Simulation summary

[r²SCAN] Ti₂Pd₃Ag [P4mm, tetragonal], Cd on the Ag site, 1 in every 4 substituted: lattice parameter a = 3.308 angstrom, unit-cell parameter c = 8.642 angstrom, average distance from the impurity site to the 10 nearest atoms = 2.838 angstrom, volume change per atom = 0.721 %
[r²SCAN] Ca₄In₃ [R3̄, rhombohedral], neutral vacancy on the Ca sublattice (next to 8 Ca and 6 In), 28 atoms/cell: mean outward displacement of first-shell atoms from the defect site = -0.036 angstrom, largest atomic shift in the host crystal = 0.304 angstrom
[HSE] CrAl4, (101) film, about 12 Å thick ({215} on the underlying tetragonal axes) (remark: doubtful): WF = 4.12 eV
[HSE] Ni₂ZnAl₂ [P3̄m1, trigonal], (0001)-oriented surface, t_film = 14.6 Å: calculated band gap Eg = 0.00 eV
[vdW-DF-cx] CaMg₃Zn [P2₁/m, monoclinic], (001)-oriented surface, t_film = 7.8 Å: WF = 2.27 eV
[r²SCAN] Ca₂Ta₂O₇ [Fd3̄m, cubic], Ag on the Ca site, 1 in every 8 substituted: lattice parameter a = 10.43 angstrom, average distance from the impurity site to the 2 nearest atoms = 2.108 angstrom, volume change per atom = -0.104 %
[vdW-DF2] ordered MoS₀.₅Te₁.₅ [P6̄m2, hexagonal], neutral vacancy on the Mo sublattice (site 2 of 3), 36 atoms/cell: calculated energy gap between occupied and unoccupied states = 0.000 eV
[HSE] LiCrBr4 [P2/m]: harmonic average of the effective mass of holes over crystal directions = 1.271 mₑ, maximum spin magnetic moment on a single atom = 3.039 Bohr magnetons
[GGA-PBEsol] FePt₅Ni₆ [Immm, orthorhombic]: E_form = -0.10 eV/atom
[HSE] Cu₃BiSe₄ [Pmn2₁, orthorhombic], Cd on the Cu site (site 1 of 2), 1 in every 12 substituted: ΔE_sub = -0.83 eV
[GGA-PBEsol] HgGeS, (112̄0)-oriented film, t ≈ 9 Å, outermost Ge atoms replaced with Sn: IP = 4.58 eV
[r2SCAN+rVV10] TiSi₂ [P3₂12, trigonal], Ca on the Ti site, 1 in every 9 substituted: ΔE_sub = 3.55 eV
[HSE] La2Cu2GeSn [P-6m2], neutral Ge-on-Sn antisite, 24-atom cell, from the pure elements (remark: doubtful: it includes the strain energy of another functional's geometry): formation energy = -0.22 eV
[HSE] Co₃Cu₂Al₈ [Cmmm, orthorhombic], (110)-oriented surface, t_film = 6.5 Å: electronic density of states near the Fermi level (within about 0.2 eV) = 0.458 states/eV per atom
[GGA-PBEsol] Nb₄AlGeC₂ [P6̄m2, hexagonal], neutral Nb-on-Ge antisite, relative to the pure elements, supercell of 32 atoms: formation energy = 1.94 eV
[SevenNet-l3i5 (machine-learned potential)] thortveitite-type Sc₂Ge₂O₇: mean atomic volume = 12.9 Å^3/atom